DFT results

| Compound | Theory | Remark | E_m of the substitutional S–Au vacancy pair along [001] [eV] | E_m^[001] (S interstitial/interstitialcy) [eV] | E_m^[1-30] (S interstitial/interstitialcy) [eV] |
|---|---|---|---|---|---|
| sulfur diffusion along the Σ5 (310)[001] symmetric tilt grain boundary in fcc gold | RPBE | the same calculation in r2SCAN missed its lab check | 0.39 | 0.24 | 0.54 |